DFT-PBEsol predicts that the monoclinic Fe5Pt4Pd (110) surface (No. 10) (d_slab = 9.2 Å) has a surface energy of 2.52 J/m². DFT-r2SCAN predicts that the tetragonal CaZn2Si2 (100) surface (No. 139) (d_slab = 8.3 Å) has a surface energy of 0.93 J/m². DFT-PBEsol gives the monoclinic In4AlP2Sb3 (100) surface (No. 5) (d_slab = 9.7 Å) a surface energy of 0.65 J/m². WC gives the hexagonal K6AsBi (11-20) surface (No. 187) (d_slab = 8.9 Å) (remark: doubtful: it includes the strain energy of another functional's geometry) a surface energy of 0.34 J/m². PET-MAD-S 1.6 (machine-learned potential) gives the tetragonal BZrN2Cl (100) surface (No. 119) (d_slab = 3.9 Å) a surface energy of 0.33 J/m². DFT-PBEsol gives the orthorhombic CsRbAuP (010) surface (No. 40) (d_slab = 19.0 Å) a surface energy of 0.46 J/m². DFT-PBEsol predicts that the rhombohedral BaPb3 (0001) surface (No. 166) (d_slab = 5.7 Å) has a surface energy of 0.40 J/m². TM predicts that the orthorhombic CsRbPdSe2 (010) surface (No. 44) (d_slab = 19.0 Å) (remark: doubtful: it includes the strain energy of another functional's geometry) has a surface energy of 0.45 J/m². PBEsol+D3(BJ) gives the orthorhombic ordered AlP0.5As0.5 (100) surface (No. 31) (d_slab = 5.9 Å) (remark: doubtful: it includes the strain energy of another functional's geometry) a surface energy of 1.15 J/m². r2SCAN+SOC gives the (11-20) surface of Sc4Pt2AgZn (R-3m) (11.6 Å film) (remark: doubtful: it includes the strain energy of another functional's geometry) a surface energy of 1.28 J/m². PET-OMat-S (machine-learned potential) gives the tetragonal U2RuC2 (001) surface (No. 139) (d_slab = 18.5 Å) a surface energy of 1.81 J/m². DFT (LDA) predicts that the (010) surface of AuCoS2 (P2/c) (6.6 Å film) (remark: doubtful: it includes the strain energy of another functional's geometry) has a surface energy of 0.96 J/m². DFT-PBEsol gives the orthorhombic Ti2TaRu3 (010) surface (No. 65) (d_slab = 19.5 Å) a surface energy of 2.58 J/m². DFT-r2SCAN gives the rhombohedral MgMn2F6 (0001) surface (No. 148) (d_slab = 5.1 Å) a surface energy of 0.09 J/m². DFT-HSE06 predicts that the monoclinic CsLiPbSe2 (010) surface (No. 12) (d_slab = 9.0 Å) has a surface energy of 0.19 J/m². DFT-PBEsol predicts that the monoclinic La2CoAg (010) surface (No. 11) (d_slab = 8.9 Å) has a surface energy of 0.76 J/m². MS-B86bl gives the (11-20) surface of CsLiTiF6 (P312) (5.3 Å film) (remark: doubtful: it includes the strain energy of another functional's geometry) a surface energy of 0.11 J/m². DFT-HSE06 predicts that the tetragonal Mg3Sc4Hf (110) surface (No. 123) (d_slab = 4.5 Å) (remark: doubtful: it includes the strain energy of another functional's geometry) has a surface energy of 1.12 J/m². SevenNet-0 (machine-learned potential) gives the orthorhombic Ni2GaGe2 (010) surface (No. 59) (d_slab = 8.2 Å) a surface energy of 0.56 J/m². DFT-HSE06 gives the tetragonal Lu2Ni2In (100) surface (No. 127) (d_slab = 10.8 Å) (remark: doubtful: it includes the strain energy of another functional's geometry) a surface energy of 1.41 J/m². MEAM (force field) predicts that the tetragonal Mn3FeNi2 (110) surface (No. 123) (d_slab = 4.0 Å) has a surface energy of 1.39 J/m². DFT-r2SCAN predicts that the (101) surface of Fe4CoAl (P4/mmm) (10.7 Å film) has a surface energy of 2.32 J/m². PET-OMat-S (machine-learned potential) gives the tetragonal Sr2MgAg (110) surface (No. 123) (d_slab = 5.5 Å) a surface energy of 0.36 J/m². DFT (LDA) gives the double perovskite Ca2ScSbO6 (010) surface (d_slab = 11.3 Å) (remark: doubtful: it includes the strain energy of another functional's geometry) a surface energy of 1.58 J/m². DFT-HSE06 predicts that the trigonal ZrTi3C2S2 (11-20) surface (No. 156) (d_slab = 8.1 Å) (remark: doubtful: it includes the strain energy of another functional's geometry) has a surface energy of 2.36 J/m². MACE-MPA-0 (machine-learned potential) predicts that the orthorhombic Y6Rh5Ga (001) surface (No. 71) (d_slab = 21.7 Å) has a surface energy of 1.07 J/m². PET-MAD-S 1.6 (machine-learned potential) predicts that the (001) surface of Sc2SbS (Pnma) (6.5 Å film) has a surface energy of 1.45 J/m². DFT-r2SCAN predicts that the tetragonal La2Sc2Sb2P (100) surface (No. 139) (d_slab = 7.2 Å) has a surface energy of 0.83 J/m². HISS gives the tetragonal Fe8Pt (100) surface (No. 139) (d_slab = 12.8 Å) (remark: doubtful: it includes the strain energy of another functional's geometry) a surface energy of 1.54 J/m². PET-MAD-S 1.6 (machine-learned potential) gives the monoclinic Ag2HgGeSeTe3 (010) surface (No. 8) (d_slab = 8.9 Å) a surface energy of 0.28 J/m². PET-OMat-S (machine-learned potential) predicts that the tetragonal IrPt8 (110) surface (No. 139) (d_slab = 11.7 Å) has a surface energy of 1.84 J/m². DFT-HSE06 gives the orthorhombic TiNiAl2 (001) surface (No. 63) (d_slab = 9.4 Å) (remark: doubtful: it includes the strain energy of another functional's geometry) a surface energy of 2.39 J/m².